First-principles data

[RPBE on r²SCAN+rVV10 geometries] a shorted capacitor of polar (Pca21) Hf0.5Zr0.5O2 (001) between Ir(111) electrodes, 8 cation planes thick, ordered alloy, fcc Ir strained to fit the film, abrupt single-domain model, polarization counted from cubic fluorite (remark: not checked against measurements; the electrode is strained by up to 6.7%): internal electric field along the film normal (positive along the polarization) = 2.6 MV/cm